Calculations on Br substituting for S in 2H-NbS2 [P63/mmc] (6.25% Br) with vdW-DF-cx (remark: doubtful: the cells may differ in a second way, such as a distortion that only some of them made, so their differences needn't come from the stated change) yield a density of states within about 0.4 eV of the Fermi level of 0.587 states/eV per atom.

Calculations on a neutral V_Sc center (4-fold site) in Sc4S3 [Cmmm, #65] (28-atom supercell) with optB88-vdW yield a density of states within about 0.4 eV of the Fermi level of 0.572 states/eV per atom.